Simulation summary

According to PBEsol + transition-state theory with r2SCAN vibrations, the Si vacancy on Mo/Si-terminated C11b MoSi2(103) (ideal cut) (remark: the same calculation in r2SCAN missed its lab check on pure metals' adatoms; this ideal face wouldn't be stable in equilibrium) has a log10 of the single-defect diffusivity transverse to [010] in cm² s⁻¹ at 300 °C of -17.7.